Computed values

Compound; Space group; System; Theory; Remark; Result
CoNiPt2; I4/mmm; (100)-oriented surface, 7.5 Å thick layer; HSE06; doubtful: the cells may be in different spin or electronic states, so their differences needn't come from the stated change; "DOS near EF (about ±0.2 eV) 0.296 states/eV per atom; spin polarization ratio near the Fermi energy -32.06 %; maximum atom-resolved spin moment 2.519 Bohr magnetons"
Al2Mg7Zn2; C2/m; (010)-oriented surface, 8.2 Å thick layer; r²SCAN-L; doubtful; DOS near EF (about ±0.2 eV) 0.417 states/eV per atom
Co7IrNi2; C2/m; (100)-oriented surface, 12.5 Å thick layer; HSE06; -; "DOS near EF (about ±0.2 eV) 0.296 states/eV per atom; spin polarization ratio near the Fermi energy -3.66 %; maximum atom-resolved spin moment 2.191 Bohr magnetons"
ordered Sb2Se0.5Te2.5; Imm2; -; PBEsol; -; DOS near EF (about ±0.2 eV) 0.638 states/eV per atom
NiSiTa; R-3m; (10-11)-oriented surface, 13.2 Å thick layer; HSE06; -; DOS near EF (about ±0.2 eV) 0.501 states/eV per atom
Fe2Ge; I4/mmm; (101)-oriented surface, 11.3 Å thick layer; r²SCAN+rVV10; -; "DOS near EF (about ±0.2 eV) 0.533 states/eV per atom; spin polarization ratio near the Fermi energy -39.03 %; maximum atom-resolved spin moment 2.852 Bohr magnetons"
Ca2Cu3; -; (10-10) thin film, approximately 11 Å thick, with Sr on the outermost Ca sites; HSE06; doubtful; DOS near EF (about ±0.2 eV) 0.493 states/eV per atom
La2Au4Ag3; Fmmm; (001) surface, 21.7 Å film; r2SCAN; -; DOS near EF (about ±0.2 eV) 0.497 states/eV per atom